Calculated properties

When orthorhombic SrYAgTe3 (011) [Cmcm] (Ag termination above Te) is calculated with r²SCAN+rVV10, the calculated E_gap at the surface is 0.78 eV. We ran r2SCAN meta-GGA on orthorhombic CaYCuS3 (001) [Cmcm] (half a plane of CaCuS termination above S) and found that its calculated E_gap at the surface is 1.17 eV. We ran r2SCAN meta-GGA on triclinic CuB2S4O16 (-111) [P-1] (half a plane of O termination above 2 O, B, O, half a plane of O and O) and found that its calculated E_gap at the surface is 1.71 eV. When tetragonal GaRuSbO6 (100) [P42nm] (3 O termination above GaRuSb) is calculated with r2SCAN meta-GGA, the calculated E_gap at the surface is 0.63 eV. When orthorhombic KBaAsO4 (100) [Pnma] (K termination above O, 2 O, As and BaO) is calculated with r2SCAN meta-GGA, the calculated E_gap at the surface is 4.06 eV. When the (103) surface of Th2N2Te [I4/mmm] (ending in N over Th2Te) is calculated with r2SCAN meta-GGA, the calculated E_gap at the surface is 1.66 eV. We ran r²SCAN+rVV10 on monoclinic Nd7S6Cl9 (311) [P2/c] (Cl termination above Cl, Cl and S2Cl2) (remark: 4f levels left out) and found that its calculated E_gap at the surface is 2.28 eV. We ran r²SCAN+U on columbite-type nickel(II) metavanadate (110) (VO termination above O) and found that its calculated E_gap at the surface is 1.73 eV. When the (-221) surface of Mg4TiN4 [P-1] (ending in MgN (out of Mg4TiN4) over Mg3TiN3 (out of Mg4TiN4) and Mg4TiN4) is calculated with r2SCAN meta-GGA, the calculated E_gap at the surface is 0.94 eV. When monoclinic AlH2P3O10·2H2O (100) [P2/c] (H termination above H and 2 O) is calculated with r²SCAN+rVV10, the calculated E_gap at the surface is 6.46 eV. When monoclinic Ba3SnP3 (100) [P21/c] (Ba termination above SnP) is calculated with r²SCAN+rVV10, the calculated E_gap at the surface is 0.00 eV. When orthorhombic Ag2PdO2 (011) [Immm] (Ag termination above O) is calculated with r2SCAN meta-GGA, the calculated E_gap at the surface is 0.26 eV. When the (13-1) surface of Ag2MnCr2Se6 [C2/m] (ending in AgSe3 over MnCr2) is calculated with r2SCAN meta-GGA, the calculated E_gap at the surface is 0.00 eV. We ran r2SCAN meta-GGA on hexagonal CaIn2P2 (10-11) [P63/mmc] (half a plane of CaIn2 termination above In) and found that its calculated E_gap at the surface is 0.00 eV. We ran r2SCAN meta-GGA on monoclinic Sr3CuPtO6 (11-1) [C2/c] (Sr termination above Sr and 2 O) and found that its calculated E_gap at the surface is 1.28 eV. We ran r²SCAN+rVV10 on monoclinic AgAlP2S6 (001) [C2] (3 S termination above P) and found that its calculated E_gap at the surface is 2.16 eV. We ran r2SCAN meta-GGA on 3R β-cuprous thiocyanate (11-20) [R3m] (CuSCN termination above CuSCN) and found that its calculated E_gap at the surface is 2.39 eV. We ran r2SCAN meta-GGA on orthorhombic Pr3NS3 (100) [Pnma] (S termination above Pr) (remark: 4f levels left out) and found that its calculated E_gap at the surface is 1.49 eV. When tetragonal Ca2Bi (110) [I4/mmm] (half a plane of Ca termination above CaBi) is calculated with r²SCAN+rVV10, the calculated E_gap at the surface is 0.13 eV. When triclinic CuGeF6 (111) [P-1] (F termination above 2 F) is calculated with r2SCAN meta-GGA, the calculated E_gap at the surface is 0.56 eV. When trigonal La3MnGa5O14 (10-10) [P321] (O termination above La) is calculated with r²SCAN+U, the calculated E_gap at the surface is 2.58 eV. When orthorhombic Cu2HgSiSe4 (110) [Pmn21] (HgSe termination above CuSe) is calculated with r2SCAN meta-GGA, the calculated E_gap at the surface is 0.30 eV. We ran r2SCAN meta-GGA on the (010) surface of monoclinic Lu2O2(O2) [C2/m] (LuO2 termination above LuO2) and found that its calculated E_gap at the surface is 3.12 eV. When hexagonal BaZn(CO3)F2 (10-12) [P63/m] (F termination above O) is calculated with r2SCAN meta-GGA, the calculated E_gap at the surface is 4.57 eV. When triclinic C6H8Ag2N4O6S (1-11) [P-1] (Ag (out of AgC2HSO) termination above HN (out of HNO), O, CN, O (out of HNO), C2HSO (out of AgC2HSO) and 2 H) is calculated with r²SCAN+rVV10, the calculated E_gap at the surface is 1.22 eV. We ran r2SCAN meta-GGA on 3R-silver indium oxide (01-15) (half a plane of Ag termination above O) and found that its calculated E_gap at the surface is 0.73 eV. When the (100) surface of rock-salt SrSe [Fm-3m] (ending in SrSe over SrSe) is calculated with r²SCAN+rVV10, the calculated E_gap at the surface is 2.59 eV. We ran r²SCAN+U on the (001) surface of Sr2NiUO6 [P21/c] (ending in half a plane of Sr2O2 over 2 O) and found that its calculated E_gap at the surface is 1.59 eV. We ran r2SCAN meta-GGA on rhombohedral La3RhO6 (10-11) [R-3] (half a plane of Rh termination above 2 O) and found that its calculated E_gap at the surface is 0.00 eV. When the (110) surface of CuZnF4 [C2/c] (ending in F over half a plane of Cu and F) is calculated with r2SCAN meta-GGA, the calculated E_gap at the surface is 1.40 eV. When tetragonal Cs2SrV4O12 (100) [P4/mmm] (half a plane of CsSr termination above 4 O) is calculated with r2SCAN meta-GGA, the calculated E_gap at the surface is 3.03 eV. We ran r2SCAN meta-GGA on the (100) surface of CaBiCuS3 [P21/m] (ending in Cu over S) and found that its calculated E_gap at the surface is 1.17 eV.